CrGaS2Br2 (Pmm2)
functional: DFT-LDA
remark: doubtful: the gap is so narrow that the bands may be inverted
harmonic average of the effective mass of holes over crystal directions: 3.946 mₑ

PbSnSTe (R3m), bismuth dopant on a tellurium site (Bi_Te), 1 out of 7
functional: DFT-LDA
remark: doubtful
substitution energy E_sub: 0.9 eV

KIn2Ga2 (I4/mmm), (100) surface, 11.5 Å film
functional: DFT-LDA
remark: doubtful: it includes the strain energy of another functional's geometry
specific surface energy: 0.6 J m-2

ordered In0.5Ga0.5N(110) slab (I-42d), 3.4-Å-thick slab
functional: DFT (PBE)
ionization potential (IP): 5.5 eV

CsCl-type CsI(110) slab, 6.6-Å-thick slab
functional: DFT (PBE)
mean nearest-neighbour distance: 3.934 Å
extent of the slab's atomic coordinates along the surface normal: 3.279 Å
shortest interatomic distance d_min: 3.934 Å

Y2HfGeO7 (Cm), (010) surface, 9.3 Å film
functional: TPSS
E_vac − E_CBM: 1.8 eV

Sb2SeTe2 (Cm), two-dimensional (2D) nanosheet, 1L
functional: r²SCAN+rVV10
remark: doubtful: it includes the strain energy of another functional's geometry
formation enthalpy: -0.1 eV atom⁻¹

ordered In0.6Al0.4P0.4As0.6 (Cm)
functional: r2SCAN meta-GGA
calculated largest spacing between adjacent energy levels near the Fermi level: 1.350 eV
calculated gap between the highest occupied and lowest unoccupied levels: 1.350 eV

Na3AgLi4Se4 (P-43m)
functional: DFT (PBE)
harmonic average of the effective mass of holes over crystal directions: 0.592 mₑ
modulus of rigidity (Hill average): 12.67 GPa
aggregate Young's modulus Y (VRH): 33.54 GPa
largest normal-mode wavenumber at the simulation cell's Brillouin-zone center: 317.7 1/cm
alloy formation enthalpy from the F-43m parent compounds NaLiSe and AgLiSe: 6.402 meV/atom

K2WBr6 (Fm-3m)
functional: r2SCAN meta-GGA
remark: doubtful
density of electronic states g(E) within roughly 0.4 eV on either side of the Fermi level: 0.745 states/eV per atom

FeB-type YNi(010) slab (Pnma), 8.1-Å-thick slab
functional: DFT (PBEsol)
electron work function: 3.5 eV

ordered MoS1.5Te0.5 (Imm2)
functional: PBE+D3(BJ)
lattice parameter a: 3.233 Å
length of lattice vector b: 25.42 Å
cell parameter along the c axis: 5.566 Å